Simulation summary

LAK on r2SCAN geometries gives an In atom (neighbours O at 2.06, 2.08, 2.14, 2.25 and 2.38 Å; nearest metal In at 3.19 Å; 2.09 Å from the defect) at an O vacancy (charge +1; the missing O was bonded to 4 In; nearest metals In at 2.1 Å, In at 2.1 Å, In at 2.4 Å, In at 2.4 Å and Ga at 3.8 Å) in amorphous InGaO_x (In/Ga = 2/1) (remark: not checked against measurements; a learned potential made the glass; it may ionize in a larger cell; the isotropic part lacks core polarization) an a_iso(¹¹⁵In) of 963 MHz, a smallest-magnitude principal value of the ¹¹⁵In hyperfine tensor of 912 MHz, a middle eigenvalue of the In-115 hyperfine matrix (ordered by magnitude) of 916 MHz and a principal ¹¹⁵In hyperfine coupling constant of greatest magnitude of 1059 MHz.

ωB97M-V//r2SCAN+rVV10 gives the reaction SiH4(g) + H* → SiH3* + H2(g) (exchange with a surface group; the molecule's Si atom gives one of its own H atoms to the leaving group, and takes the surface's) at a surface Si atom on hydrogen-passivated silicon (001) 2×1 surface with one buried Ge atom just under the reaction site (in-plane supercell area 2.36 nm²) (remark: not checked against measurements; a lower path may exist) a forward reaction barrier from the adsorbed state of 2.57 eV, an apparent barrier referenced to separated reactants of 2.30 eV, a reverse barrier from the adsorbed products of 2.43 eV and an energetic span δE, max(Ej − Ei) with state j after state i, desorption included of 2.57 eV.

HSE06 (relaxed in HSE06) + transition-state theory with r2SCAN prefactors gives an O vacancy in amorphous In2O3 (180-atom sample no. 3) (remark: a learned potential made the glass; not checked against measurements) a lg(D / cm² s⁻¹) at 100 °C for q = +2 of -17.6, a lg(D / cm² s⁻¹) at 200 °C for q = +2 of -14.3, a lg(D / cm² s⁻¹) at 300 °C for q = +2 of -12.2 and a lg(D / cm² s⁻¹) at 400 °C for q = +2 of -10.7.

r2SCAN-D4/SMD//B3LYP-D4 gives cleavage by HF in water of the Si–N bond of a corner Si(NH2)-NH unit in the silicon nitride cage cluster Si4(NH)6 with its remaining corners capped by H (3 extra explicit H2O, [etchant] = 1 M, associative alternative to the lowest pathway found) (remark: this method missed its lab check; ωB97M-V's Si-N barriers are far below those from measured etch rates) a largest free energy barrier at 25 °C measured from the reactants or any preceding minimum of 11.1 kJ/mol.

B3LYP-D4/C-PCM gives the intermediate in the aqueous cleavage of the Si-N bond of Si(OH)3-NH2 (a cluster model of silicon nitride) by water (helped by HF) (3 further explicit waters, etchant at 1 mol/L, associative path; at this point: adduct) a Si(central)–N(leaving) bond length of 1.939 Å.

ωB97M-V//r2SCAN+rVV10 gives the reaction OH* + Hacac → acac* + H2O (Hacac = acetylacetone (enol)) on native oxide of tungsten, modeled as amorphous WO3 with 4.1 OH per nm² (in-plane cell area 1.46 nm²) (remark: not checked against measurements; one patch of a glass that a learned potential made; other bonds change too) a reaction energy to the adsorbed products, relative to the separated reactants of -0.06 eV, an energy of the separated products relative to the separated reactants of 0.48 eV and an energy required to desorb the gaseous product of 0.54 eV.

HSE predicts that substitutional manganese on the silicon site in 4H-SiC (4H polytype, charge -1, spin 2, on the quasi-cubic site of Si, about Cs symmetry, nucleus: Mn with 4 C at 2.01 to 2.04 Å, part of the defect and with the most spin) has a Voronoi spin population of the atom of 3.854 electrons, a s contribution to the site's PAW-sphere spin magnetisation of 0.029 electrons, a local p-channel spin population (PAW-sphere projection) of 0.059 electrons and an integrated d spin density inside the atomic PAW sphere of 3.631 electrons.

rev-vdW-DF2 predicts that CH3F_ads on rhodium (211) (remark: this method missed its lab check) has an adsorption energy, with more negative values meaning stronger binding of -0.35 eV and a formation energy E_f with respect to gaseous CH4, HF and H2 of 0.76 eV.

LDA predicts that an AbC BaC-stacked antiparallel heterobilayer of SnS2 on ZrS2 (stacking listed bottom to top, anions in uppercase, layers strained to a common in-plane lattice constant) (remark: not checked against measurements) has an Ev vs. top-surface vacuum level of -6.561 eV and an E_CBM w.r.t. the vacuum above the top surface of -5.683 eV.

GGA-PBEsol gives diffusion of germanium-site silicon via germanium vacancies in rutile GeO2 (path: the lowest for long-range travel along one line, charge -4) (remark: a rival form or path lies close; not checked against measurements) a lowest principal component of the activation elastic dipole tensor, transition state minus the orientation average of the ground state (positive if the crystal expands) of -3.9 eV, a middle eigenvalue of ΔP = P_saddle − ⟨P_ground state⟩, with ⟨ ⟩ the average over orientations (positive for lattice expansion) of 6.4 eV and a largest principal value of the saddle-point elastic dipole tensor relative to the orientationally averaged ground-state dipole tensor (positive for lattice expansion) of 20.7 eV.

r2SCAN ΔSCF on HSE06 geometries predicts that an O atom (bonded to 3 Al at 1.71 to 1.87 Å; 2.9 Å from the defect's centre; 5.1 Å into the amorphous Al2O3 from the interface at the Ga face (0001) of Al0.25Ga0.75N) at an O vacancy (charge +2; 4.8 Å into the amorphous Al2O3 from the interface at the Ga face (0001) of Al0.25Ga0.75N) in a stack of Al2O3/Al0.25Ga0.75N(0001) stack (remark: atoms' shifts narrowly missed their lab check; one small model of the interface; the glass has partly ordered; includes a wider rearrangement of the stack) has an O 1s core-electron binding energy shift (ΔCEBE), zeroed at the interior average of the amorphous Al2O3 film without the defect of 0.11 eV.

RPBE//rev-vdW-DF2 gives dissociation of adsorbed H2 into 2 adsorbed H atoms on Mo(110) at an O precoverage of 8.0 nm⁻² (slab cell with a surface area of 1.12 nm²) (remark: getting through the layer probably has a higher barrier) an activation energy from the adsorbed reactant of 0.12 eV, a reverse barrier height, Eb,rev, from products at infinite separation on the surface of 0.72 eV and a saddle-point energy with respect to the gaseous reactant of 0.14 eV.

r2SCAN with HSE06 band edges gives substitutional boron on the aluminum site in ordered In0.125Al0.875N in Cm (ordered alloy, 4b site with 4 N nearest neighbors at an average distance of 1.89 Å, chemical potentials set to those of the pure elements) (remark: not checked against measurements) a formation energy for EF in the middle of the band gap of 2.58 eV and a ground-state defect charge for EF − EV = Eg/2 of 0.00 e.

transition-state theory on r2SCAN+rVV10 gives butylsilane adsorbed on amorphous Si3N4, surface groups: 4.3 NH2/nm² + 4.3 NH/nm² (lateral cell area 1.16 nm², under 10 Pa of gas) (remark: not checked against measurements; one patch of a glass that a learned potential made; the slab has a lower form) a base-10 logarithm of the equilibrium fractional coverage of the intact adsorbate at 250 °C, without reactions of -7.7.

ωB97X-D3(BJ) predicts that gaseous TeH(OSiMe3)⁺ (doublet, cation of: hydrido(trimethylsiloxo)tellurium) has a charge on the Te atom from Hirshfeld population analysis (HPA) of 0.79 e, a charge from Hirshfeld population analysis on the lone H bound to the central Te of 0.06 e, a Hirshfeld charge on the trimethylsiloxo ligand of 0.15 e, a Te Hirshfeld spin population of 0.77, a Hirshfeld ρs of the terminal H at the central Te of 0.01 and a Hirshfeld spin population on the trimethylsiloxo ligand of 0.22.

r²SCAN gives vacancy-assisted platinum migration in HfN in Fm-3m (substitutional on the Hf site, paired with V_Hf) (remark: not checked against measurements; activation energies built on it missed their lab check) a migration barrier in all three dimensions of 3.64 eV and a highest transition-state energy among the impurity hops, referenced to the ground-state impurity–vacancy complex of 3.64 eV.